Computed values

Compound	Method	Remark	Adsorption energy (negative values indicate binding) [eV]	Formation energy taking CH$_{4}$(g), NH$_{3}$(g) and H$_{2}$(g) as reference states [eV]
Mo(110) with adsorbed (CH3)2NNH2	rev-vdW-DF2	this method missed its lab check	-1.78	1.61